Calculated properties

Q: What does r²SCAN+rVV10 give for an O atom (bonded to P, and to Hf of the surface) of intact adsorbed BuPO3H2 on hydroxylated m-HfO₂(1̄11) slab with 2.3 singly coordinated and 2.3 bridge-bonded OH groups per nm² of surface (θ = 0.76 nm⁻²) (remark: at best metastable, as a reacted form is lower)?
A: The length of the O–P bond is 1.51 Å, the O(adsorbate)-Hf(surface) bond distance is 2.11 Å and the z coordinate relative to the highest non-hydrogen atom of the slab without adsorbate is 0.3 Å.

Q: What does r²SCAN+rVV10 give for the reaction SiMe3(NMe2) → SiMe3* + NMe2* (dissociative adsorption) on bare Ag(111) surface (in-plane supercell area 1.15 nm²)?
A: The q_Bader of the reacting Si atom at the TS is 2.34 e and the q_Bader of the reacting N atom at the TS is -1.03 e.

Q: What does rev-vdW-DF2//r²SCAN+rVV10 give for the reaction C6H6N* + NH3 → aniline + NH2* at a full inhibitor layer of aniline (bound by aniline → C6H6N* + ½ H2; 5.4 per nm²) on bare Cu(111) (1.48 nm² cell) (remark: r2SCAN+rVV10 missed its lab check on layers' densities and losses; the reference surface relaxed to a lower form)?
A: The activation energy from the adsorbed state is 0.78 eV, the transition-state energy relative to the separated reactants is 0.71 eV, the ΔEr for forming the adsorbed products from the non-interacting reactants is -0.26 eV, the reaction energy between isolated reactants and isolated products is 0.26 eV and the energy of desorption of the volatile product is 0.52 eV.

Task: estimate the transition-state theory on rev-vdW-DF2//r²SCAN+rVV10 (no better than guessing on published processes) result for the initial uptake of MoCl5 after the inhibitor p-toluidine (100 Pa; a full layer wherever it stays) on bare Mo(110) against amorphous Si₃N₄ having 4.3 NH₂ and 4.3 NH sites per nm² (precursor pressure of 10 Pa) (remark: this method missed its lab check on sticking probabilities; first steps on ideal surfaces, not a film's selectivity; one patch of a glass that a learned potential made; the limits are for a further step that takes 1 s or no time; the slab has a lower form; this approach missed its lab check on selectivity; uptake on Mo(110) may be too high; uptake on Si3N4 may be too high).
Answer: lower bound on log10(r_uptake on Mo(110) / r_uptake on Si₃N₄) at 550 °C -1.2 and upper limit of the common logarithm of the uptake rate on Mo(110) divided by that on Si₃N₄, 550 °C 1.4

Q: What does PBEsol ΔSCF on r²SCAN+rVV10 geometries give for a surface Mo atom (bonded to 10 Mo, and to Hf of the adsorbate; 0.1 Å above the adsorbate-free surface's top heavy atom) beside intact adsorbed HfCp2Me2 on pristine Mo(110) (θ = 0.89 nm⁻²) (remark: its lab check passed, but had no case like this; partly dissociated, with a bond stretched by over 18%; at best metastable, as a reacted form is lower)?
A: The Fermi-referenced Mo 3d5/2 XPS binding energy calibrated to a single measured peak is 227.75 eV and the Mo 3d5/2 CLS relative to the substrate component is -0.14 eV.

Q: What does scalar-relativistic CCSD(T) give for an isolated pair of neutral Ga and Tc atoms (lowest electronic state found, head-on collision, by centre-of-mass energy) (remark: not checked against measurements)?
A: The r_min at 1000 eV is 0.614 Å and the r_min at 3000 eV is 0.4403 Å.

Q: What does r²SCAN ΔSCF on r²SCAN+rVV10 geometries give for a Si atom (bonded to 3 H and N, and to O of the surface) of intact adsorbed SiH3(NMe2) on pristine am-InGaZnO₄ surface (θ = 0.86 nm⁻²) (remark: not checked against measurements; one small patch, and a learned potential made the glass; at best metastable, as a reacted form is lower)?
A: The core-level Si 2p3/2 binding-energy shift (relative to Si bonded to 3 H and N in gaseous SiH3(NMe2)) is 0.02 eV, the initial-state part of the Si 2p3/2 shift (relative to Si bonded to 3 H and N in gaseous SiH3(NMe2)) is 1.65 eV and the final-state (screening) part of the Si 2p3/2 shift (relative to Si bonded to 3 H and N in gaseous SiH3(NMe2)) is -1.63 eV.

Task: estimate the rev-vdW-DF2 result for an ordered monolayer of the phosphonic acid C4H11O3P (R-PO(OH)2 → RPO3H* + H*, R = butyl, H* on a surface anion) on pristine m-WO₃(001) (areal density 1.84 nm⁻², 1-molecule supercell) (remark: protons moved, so the layer isn't quite the equation's product).
Answer: number of gauche defects in the chains 0 per cell, ⟨N_bonds⟩ (molecule–surface) 1 per molecule and O(molecule)–W(surface) bond length 2.13 Å

Q: What does DFT-r2SCAN give for an O atom (bonded to 2 In and 1 Ga; 2.72 Å from the defect) at an O vacancy holding one H (charge -1; as H on metal; the missing O was bonded to 2 Ga and 1 Zn; nearest metals In at 1.8 Å, Zn at 2.1 Å, Ga at 2.7 Å, In at 3.0 Å and Ga at 3.1 Å) in amorphous In-Ga-Zn oxide (In:Ga:Zn = 1:1:2) (remark: not checked against measurements; a learned potential made the glass; it may ionize in a larger cell; metals trap two of the electrons, and in HSE06 such forms are almost never as stable as charge +1; without the cell's charged background, about 0.2 eV higher per unit of positive charge; with the core hole its sign may differ)?
A: The initial-state O 1s core-level binding energy shift relative to the O average in the defect-free film is -0.54 eV and the defect-induced initial-state shift in the O 1s binding energy of the same atom is -0.28 eV.

Task: estimate the harmonic transition-state theory on r²SCAN+rVV10//rev-vdW-DF2 result for the reaction Ru(Me-amd)* → Ru(CH3NC(CH3)NCH2)* + H* on Ru/Si-terminated CsCl-type RuSi(110) (Me-amd: N,N'-dimethylacetamidinate) (remark: the same calculation in rev-vdW-DF2 missed its lab check on barriers).
Answer: log10 k_fwd (s⁻¹) at 200 °C 4.0, log10 k_fwd (s⁻¹) at 300 °C 5.5, log10 k_fwd (s⁻¹) at 400 °C 6.6 and 300 °C reverse rate constant per site at unit coverages, log10(k/s⁻¹) 6.3

Task: estimate the LAK + Landauer transport result for the (0001) twin boundary in WC-type WC (remark: the same calculation in r2SCAN missed its lab check on pure metals' clean boundaries; sensitive to the cell, as the crystal has few channels).
Answer: RA product 12.7 fΩ m², 1 − T̄ (T̄ = mean electron transmission probability) 70.7 % and G/A (Landauer) 0.05584 ×10¹⁵ S/m²

Task: estimate the HSE06 ΔSCF on r²SCAN+rVV10 geometries result for a C atom (in C5H8O2; bonded to O and 2 C, and to C of the surface) of reacted acetylacetone (enol) (turned into C6H11O2 (with CH3 from the slab, on Si)) on (101) surface of α-cristobalite SiO₂ bearing 2.4 trimethylsiloxy and 2.4 OH groups per square nanometer (θ = 0.61 nm⁻²) (remark: not checked against measurements; one of several forms of this termination; other products may be lower).
Answer: C 1s BE relative to C coordinated to O and 2 C in acetylacetone vapor (1.31, 1.38 and 1.49 Å from the adjacent heavy atoms) -1.42 eV

Task: estimate the DFT-HSE06 result for F at an interstitial site paired with a substitutional Zn atom in Si (charge +1, spin 1, about Cs symmetry, nucleus: Si with 3 Si at 2.32 to 2.34 Å and 1 Zn at 2.44 Å, with the most spin) (remark: the ground state is unsure; not fully relaxed; sensitive to the k-mesh; the isotropic part lacks core polarization).
Answer: smallest-magnitude principal value of the ²⁹Si hyperfine tensor -5.19 MHz, median-magnitude eigenvalue of A(²⁹Si) -6.45 MHz and ²⁹Si principal hyperfine coupling constant of largest magnitude -58.8 MHz

Q: What does HSE06 on r²SCAN geometries give for an H atom (of a hydroxyl; nearest O at 1.006 and 1.63 Å; its O has In at 2.13 Å (which has 5 O), In at 2.21 Å (5 O), In at 2.47 Å (6 O)) at an O vacancy holding two H (charge +2; as one H on metal and a hydroxyl; the missing O was bonded to 3 In; nearest metals In at 2.0 Å, In at 2.3 Å, In at 2.6 Å, In at 2.9 Å and In at 3.3 Å) in amorphous In-Ga-Zn oxide (In:Ga:Zn = 5:1:6) (remark: such values missed their lab check, which had only other elements; a learned potential made the glass)?
A: The ²H quadrupole coupling constant C_Q is 0.180 MHz and the electric field gradient asymmetry parameter is 0.06.

Q: What does LAK on r²SCAN geometries give for a Zn atom (bonded to 4 O; 3.58 Å from the defect) at interstitial H (charge +1; as a hydroxyl; nearest metals In at 2.4 Å, In at 2.6 Å, In at 2.8 Å, In at 2.9 Å and In at 3.4 Å) in amorphous oxide with a metal composition of In:Ga:Zn = 3:1:2 (remark: such values missed their lab check; a learned potential made the glass)?
A: The ⁶⁷Zn quadrupole coupling C_Q (eQV_zz/h) is 35.6 MHz.

Task: estimate the RPBE//rev-vdW-DF2 result for the reaction cyclo[C(CH3)N(CH3)SiN(CH3)]* → SiN(C(CH3)(NCH3))(CH3)* on Ru(10-11).
Answer: activation energy from the adsorbed reactant 0.16 eV

Task: estimate the optB88-vdW//rev-vdW-DF2 result for cyclo[CH(SiCl₃)CHCHCHCH]* on Si-terminated TiSi(210) (b < c < a setting) (remark: the same calculation in rev-vdW-DF2 missed its lab check).
Answer: energy of adsorption (negative = exothermic) -1.13 eV and formation energy ΔEf with respect to gaseous HCl, SiH₄, CH₄ and H₂ 2.19 eV

Task: estimate the HISS result for an O monovacancy in hexagonal La₂O₃ [P3̄m1] (O site type: 4 × La at mean 2.39 Å, spin polarization 0 μB at q = +2 and 1 μB at q = +1, metastable minimum used for q = +1) (remark: from an extrapolated curve; such barriers missed their lab check, and real ones can be far lower).
Answer: classical e⁻ capture barrier (CCD curve crossing, q_initial = +2) 0.03 eV

Task: estimate the r²SCAN+rVV10 result for an uncharged 180° domain wall in an NbOI2-type monolayer of NbOBr2 (at +2% strain along the metal-oxygen chain axis with the other axis held, started within a pair of chains, two walls per 2 cells) (remark: not checked against measurements; the wall may be at a saddle, and functionals differ widely).
Answer: domain-wall energy per unit length (negative when stripes are favoured) 1.82 meV/Å and polar displacement ratio u_max/u0 (peak between walls over uniform layer) 0.98

Q: What does r²SCAN+rVV10//rev-vdW-DF2 give for SiBr on Si-terminated tetragonal MoSi₂(112) in the presence of preadsorbed oxygen (12.1 × 10¹⁴ atoms/cm²) (slab cell with a surface area of 1.24 nm²) (remark: the same calculation in rev-vdW-DF2 missed its lab check on clean surfaces; the surface itself rearranges; the layer has a lower arrangement that the search missed; may include a further rebuilding of the surface)?
A: The formation energy w.r.t. SiH₄(g) + HBr(g) + H₂(g) is -0.32 eV and the ΔE_ads relative to the clean surface (positive = weaker adsorption) is 0.87 eV.

Task: estimate the transition-state theory with Eckart tunneling on ωB97M-V//ωB97X-D3(BJ) result for the abstraction SnCl₄(g) + CH₃(g) → SnCl₃(g) + CH₃Cl(g).
Answer: common logarithm of the high-pressure limiting rate coefficient in cm³ molecule⁻¹ s⁻¹ at 100 °C -19.6, common logarithm of the high-pressure limiting rate coefficient in cm³ molecule⁻¹ s⁻¹ at 200 °C -18.0, common logarithm of the high-pressure limiting rate coefficient in cm³ molecule⁻¹ s⁻¹ at 300 °C -17.0 and common logarithm of the high-pressure limiting rate coefficient in cm³ molecule⁻¹ s⁻¹ at 400 °C -16.3

Q: What does DFT-r2SCAN give for an In atom (bonded to 6 O; to 5 O without the defect; 3.69 Å from the defect) at interstitial H (charge +1; as a hydroxyl; nearest metals In at 2.6 Å, In at 2.6 Å, In at 2.7 Å, In at 3.2 Å and In at 3.5 Å) in amorphous oxide with a metal composition of In:Ga:Zn = 4:1:1 (remark: not checked against measurements; a learned potential made the glass; the structure isn't a minimum in HSE06; without the cell's charged background, about 0.2 eV higher per unit of positive charge; with the core hole its sign may differ)?
A: The initial-state In 1s core-level binding energy shift relative to the In average in the defect-free film is 0.33 eV and the defect-induced initial-state shift in the In 1s binding energy of the same atom is -0.01 eV.

Task: estimate the PBE0-D3(BJ)//ωB97X-D3(BJ) result for the gas-phase dissociative ionization e⁻ + AlCl2(OSiMe3) → AlCl(OSiMe3) + Cl⁺ + 2 e⁻ (remark: not checked against measurements).
Answer: thermochemical threshold at 0 K 17.87 eV

Task: estimate the DFT-r2SCAN result for Au dissolved in NiAl [Pm3̄m] (chemical potentials bounded by the elemental phases or spontaneous vacancy formation, competing compounds not considered) (remark: this method missed its lab check; this route is in doubt).
Answer: activation energy for Ni-vacancy-mediated diffusion at equilibrium under Ni-rich conditions, referenced to the most stable site 4.73 eV and activation energy for Ni-vacancy-mediated diffusion at equilibrium under Al-rich conditions, referenced to the most stable site 2.67 eV

Q: What does PBEsol on rescaled r²SCAN geometries give for a free-standing 0.84 nm thick (110) film of RuAl [Pm-3m] (4 atomic layers) (remark: not checked against measurements)?
A: The formation energy per atom relative to the parent bulk crystal at 0 K is 0.492 eV/atom and the surface excess energy based on nominal area at 0 K is 2.52 J/m^2.

Q: What does r²SCAN+rVV10 give for AlMe2Cl adsorbed on TiN(111), with a full layer of NH in the places of the next N (molecularly adsorbed at 1.08 per nm²) (remark: not checked against measurements; an idealized termination; counts from the monomer, though the vapour can be largely dimers; a bond of the surface opens)?
A: The adsorption energy, defined as E(adsorbate/surface) − E(surface) − E(free adsorbate) is -1.50 eV.

Task: estimate the rev-vdW-DF2 result for Al(CH3CH(CH2)CH3)Cl adsorbed on Al-terminated Al3Ti(110).
Answer: Bader charge on the adsorbate (net) -0.56 e, work function change upon adsorption at one adsorbate per 1.4 nm² -0.01 eV and top harmonic vibrational frequency of the adsorbed species 3000 cm⁻¹

Task: estimate the DFT-r2SCAN result for the (21-31) twin boundary in WC-type MoP.
Answer: shortest molybdenum-molybdenum distance 2.57 Å, shortest Mo–P interatomic distance 2.40 Å and shortest phosphorus-phosphorus distance 2.58 Å

Task: estimate the DFT-HSE06 result for Hf on Si's site in β-Si3N4 [P63/m] (charge -1, spin 1/2, about Cs symmetry, nucleus: Si with 4 N at 1.67 to 1.74 Å, 3.24 Å from the atom with the most spin) (remark: the isotropic part lacks core polarization).
Answer: smallest-magnitude principal value of the ²⁹Si hyperfine tensor -12.7 MHz, median-magnitude eigenvalue of A(²⁹Si) -12.8 MHz and ²⁹Si principal hyperfine coupling constant of largest magnitude -15.8 MHz

Q: What does r²SCAN+rVV10 give for wurtzite GaN with 16.7% Ca and 16.7% Ti on the cation sublattice ((0001) monodomain film, in-plane biaxial strain -2%, a single quasi-random Ga₃₂Ca₈Ti₈N₄₈ configuration) (remark: this method missed its lab check)?
A: The effective thin-film piezoelectric coefficient d33,f (substrate-clamped, along the surface normal) is 2.76 pm/V.

Q: What does r²SCAN+rVV10 give for hexafluoroacetylacetone (enol) adsorbed on Ge(100)-(2×1), with one Cl on each dimer atom (molecularly adsorbed at 0.78 per nm²)?
A: The shortest non-bonded adsorbate C to surface Cl distance is 3.26 Å.

Q: What does scalar-relativistic r²SCAN give for an isolated pair of neutral H and B atoms (lowest electronic state found, relative to the separate atoms) (remark: not checked against measurements)?
A: The potential energy of interaction with the atoms 0.25 Å apart is 112.5 eV, the potential energy of interaction with the atoms 0.3 Å apart is 80.54 eV, the potential energy of interaction with the atoms 0.35 Å apart is 58.64 eV, the potential energy of interaction with the atoms 0.4 Å apart is 42.94 eV, the potential energy of interaction with the atoms 0.45 Å apart is 31.37 eV and the potential energy of interaction with the atoms 0.5 Å apart is 22.72 eV.